Calculated properties

Q: What does r2SCAN+rVV10 give for the (105) face of Ba$_{6}$SrBi$_{3}$F$_{8}$ (barium strontium bismuth fluoride) (P4/mmm, no. 123)?
A: The γ$_{surf}$ is 0.6 J/m2.

Task: estimate the r2SCAN+rVV10 result for the (010) face of HgIn$_{6}$Te$_{4}$ (mercury indium telluride) (P$\bar{1}$, no. 2).
Answer: γ$_{surf}$ 0.4 J/m2

Q: What does r2SCAN+rVV10 give for the (0001) face of NaAcS$_{2}$ (sodium actinium sulfide) (R$\bar{3}$m, no. 166)?
A: The γ$_{surf}$ is 0.5 J/m2.

Q: What does DFT-r2SCAN give for the (0001) surface of Sc6Os6Ge3SiB2 (P-6)?
A: The γ$_{surf}$ is 2.2 J/m2.

Q: What does DFT-r2SCAN give for the (113) face of CrAlGe (chromium aluminum germanide) (Fdd2, no. 43)?
A: The γ$_{surf}$ is 1.1 J/m2.

Q: What does DFT-r2SCAN give for the (100) face of Cu$_{6}$TaNbTe$_{8}$ (copper tantalum niobium telluride) (F$\bar{4}$3m, no. 216) (remark: may be polar)?
A: The γ$_{surf}$ is 0.5 J/m2.

Q: What does DFT-r2SCAN give for the (102) face of intermetallic InPb$_{4}$Bi (Amm2, no. 38)?
A: The γ$_{surf}$ is 0.3 J/m2.

Q: What does r2SCAN+rVV10 give for the (211) face of KSn$_{2}$Br$_{5}$ (potassium tin bromide) (I4/mcm, no. 140)?
A: The γ$_{surf}$ is 0.3 J/m2.

Q: What does r2SCAN+U give for the (0001) face of HgNiO$_{3}$ (mercury nickel oxide) (R$\bar{3}$, no. 148) (spin-unpolarized)?
A: The γ$_{surf}$ is 0.4 J/m2.

Q: What does DFT-r2SCAN give for the (211) face of LiZr$_{3}$TaN$_{6}$ (lithium zirconium tantalum nitride) (Ia$\bar{3}$, no. 206)?
A: The γ$_{surf}$ is 1.1 J/m2.

Task: estimate the DFT-r2SCAN result for the (01$\bar{1}$5) face of GeO$_{8}$Pd$_{3}$ (R$\bar{3}$m, no. 166) (remark: may be polar).
Answer: γ$_{surf}$ 1.5 J/m2

Task: estimate the DFT-r2SCAN result for the (11$\bar{2}$0) face of LuCuTe$_{2}$ (lutetium copper telluride) (P3m1, no. 156).
Answer: γ$_{surf}$ 0.5 J/m2

Task: estimate the r2SCAN+rVV10 result for the (01-15) surface of rhombohedral GeSe (R3m).
Answer: γ$_{surf}$ 0.3 J/m2

Q: What does r2SCAN+rVV10 give for the (102) face of BaO$_{2}$SSn (P4/mmm, no. 123) (remark: perhaps lowered by a distortion)?
A: The γ$_{surf}$ is 0.7 J/m2.

Q: What does r2SCAN+rVV10 give for the (101) face of InAl$_{4}$As$_{5}$ (indium aluminum arsenide) (I$\bar{4}$m2, no. 119) (remark: may be polar)?
A: The γ$_{surf}$ is 1.0 J/m2.

Q: What does DFT-r2SCAN give for the (02$\bar{1}$) face of TiSnF$_{6}$ (titanium tin fluoride) (P1, no. 1) (remark: perhaps lowered by a distortion)?
A: The γ$_{surf}$ is 0.2 J/m2.